First-principles data

CoNi2Al2, (001) film, about 7 Å thick (on the ordered crystal's own axes), with Cu for the outermost Ni
functional: HSE12s
net magnetic moment: 0.27 μB per atom

PtMnF6 (10-10) surface (R-3), 6.0 Å thick film
functional: r²SCAN
remark: not the ground state
net magnetic moment: 0.50 μB per atom

RuVBaO6 (P312)
functional: r²SCAN+D3(BJ)-ATM
remark: not the ground state
net magnetic moment: 0.33 μB per atom

Co5FeZr6 (Cmmm)
functional: HSE06
net magnetic moment: 0.44 μB per atom